Calculated properties

[r²SCAN] YCo4Ge2 (P42/mnm): magnetisation = 0.72 T, spin polarisation at Fermi level = -37 %
[r²SCAN] Rb4KU3O12 (Im-3m, No. 229): magnetisation = 0.034 T, spin polarisation at Fermi level = -95 %
[r2SCAN+U+rVV10] Ag5CuCl8 (I-4, No. 82): magnetisation = 0.063 T, spin polarisation at Fermi level = -24 %
[r²SCAN] LiSr2CoN2 (P42/mnm): magnetisation = 0.22 T
[r²SCAN] Ti2NiAl3 (P63/mmc): magnetisation = 0.33 T, spin polarisation at Fermi level = -31 %
[r2SCAN+U] CeTiO3Br (C2/m): magnetisation = 0.11 T
[r²SCAN] Fe3Co4Ge (P4/mmm, No. 123): magnetisation = 1.99 T, spin polarisation at Fermi level = 28 %
[r2SCAN+U] Tl2NiVF6 (Fm-3m, No. 225): magnetisation = 0.41 T
[r²SCAN] RaGdF5 (C2/c, No. 15): magnetisation = 0.72 T
[r²SCAN] LaAl3AmO7 (P2_1, No. 4): magnetisation = 0.50 T
[r2SCAN+U] CaCu3V4O12 (R-3): magnetisation = 0.060 T, spin polarisation at Fermi level = 100 %
[r2SCAN+U] Sr2CrO4Cl (Pbcm): magnetisation = 0.084 T